Computed values

r²SCAN gives a (1 0 1)-oriented surface of tetragonal AlB4Y (No. 123) a vacuum work function of 3.48 eV.
r²SCAN predicts that a (1 1 -2)-oriented surface of monoclinic C4Nb5Ti (No. 12) has a vacuum work function of 3.92 eV.
r²SCAN gives the (110) surface of VMo (Pm-3m) a vacuum work function of 4.67 eV.
r²SCAN gives the (112) surface of HfWSi (Pnma) a vacuum work function of 4.31 eV.